AsRuTi (P-62m, no. 189) by RPA@r2SCAN (remark: doubtful: it includes the strain energy of another functional's geometry) -> formation energy from the elements -0.7 eV per atom
AsLi5O5 (C2/m, no. 12) by PBEsol+D3(BJ) (remark: doubtful: it includes the strain energy of another functional's geometry) -> formation energy from the elements -1.9 eV per atom
N4Ti3V2 (C2/m, no. 12) by r2SCAN+rVV10 (remark: doubtful: it includes the strain energy of another functional's geometry) -> formation energy from the elements -1.7 eV per atom
Cd5Hg3S8 (P3m1, no. 156) by r2SCAN -> formation energy from the elements -0.6 eV per atom
Mg3Hg5S8 (R3m) by r2SCAN -> formation energy from the elements -0.7 eV per atom
Mo3TaTe8 (Imm2, no. 44) by r2SCAN (remark: doubtful: it includes the strain energy of another functional's geometry) -> formation energy from the elements -0.3 eV per atom
AcInOTe2 (P4/nmm) by SCAN+rVV10 (remark: doubtful: it includes the strain energy of another functional's geometry) -> formation energy from the elements -1.8 eV per atom
AsNiV (Pnma, no. 62) by r2SCAN -> formation energy from the elements -0.4 eV per atom
Cu2MgPd3 (P-3m1, no. 164) by PET-OMAD-S (machine-learned potential) -> formation energy from the elements -0.4 eV per atom
TiPt2Al (Fm-3m) by LDA (remark: doubtful: it includes the strain energy of another functional's geometry) -> formation energy from the elements -0.9 eV per atom
AuGaSr2 (Amm2, no. 38) by MACE-MPA-0 (machine-learned potential) (remark: doubtful: it relaxed to a cell whose proportions differ from the given one's by over 8%) -> formation energy from the elements -0.6 eV per atom
Mg2Pt2Si3 (C2/m, no. 12) by PET-OMat-S (machine-learned potential) -> formation energy from the elements -0.5 eV per atom